First-principles data

| formula | symmetry | system | theory | remark | surface formation energy [J/m2] |
|---|---|---|---|---|---|
| MgNi3S4(10-14) surface | R-3m, No. 166 | - | DFT (r2SCAN) | may be polar | 1.06 |
| CdCs2I6Sr(012) surface | P2_1/c, No. 14 | - | r2SCAN+rVV10 | perhaps lowered by a distortion | 0.26 |
| SrI2-type CaCl2(211) surface | - | - | DFT (r2SCAN) | - | 0.28 |
| Sb2SnZn(210) surface | F-43m, No. 216 | - | r2SCAN+rVV10 | perhaps lowered by a distortion | 0.65 |
| Sc3N | P-3m1 | (10-13) surface | DFT (r2SCAN) | - | 1.37 |
| BiGaO3(110) surface | Cm, No. 8 | - | DFT (r2SCAN) | - | 0.81 |
| CuRh5Y6(010) surface | Cmmm, No. 65 | - | DFT (r2SCAN) | - | 1.26 |
| AgBi2Cd2Na3O(001) surface | Immm, No. 71 | - | DFT (r2SCAN) | - | 0.40 |
| PV2(031) surface | Amm2, No. 38 | - | DFT (r2SCAN) | - | 2.15 |
| PbSn2(310) surface | C2/m, No. 12 | - | DFT (r2SCAN) | - | 0.55 |
| As2TeS2 | Cc | (110) surface | r2SCAN+rVV10 | perhaps lowered by a distortion | 0.33 |
| Cu4O8Ti3(010) surface | P2/m, No. 10 | - | DFT (r2SCAN) | - | 0.73 |
| B4MnW2(001) surface | Immm, No. 71 | - | DFT-PBEsol | - | 2.44 |
| scheelite-type O4ScV(112) surface | I4_1/a, No. 88 | - | DFT (r2SCAN) | - | 0.91 |
| Ni5P4(01-12) surface | P3m1, No. 156 | spin-unpolarized | DFT (r2SCAN) | perhaps lowered by a distortion | 0.93 |
| Th2Mn3Al | R-3m | (0001) surface | DFT (r2SCAN) | - | 1.60 |
| Mo6Co5Si7 | Ama2 | (010) surface, no spin | DFT (r2SCAN) | - | 2.45 |
| BiO4P(010) surface | Cmcm, No. 63 | - | DFT (r2SCAN) | - | 0.59 |
| AlBCuN4P(103) surface | I-4, No. 82 | - | DFT (r2SCAN) | may be polar | 2.04 |
| CsI2Rb2(01-12) surface | P-3m1, No. 164 | - | r2SCAN+rVV10 | - | 0.12 |
| Ti3SiO | Cmcm | (130) surface | DFT (r2SCAN) | - | 1.58 |
| AsGaSe(10-2) surface | Pm, No. 6 | - | DFT (r2SCAN) | perhaps lowered by a distortion | 0.38 |
| Mn2Fe3 | Cmme | (021) surface | DFT (r2SCAN) | - | 2.07 |
| MgAlNbWN4 | P3m1 | (01-11) surface | DFT (r2SCAN) | may be polar | 2.46 |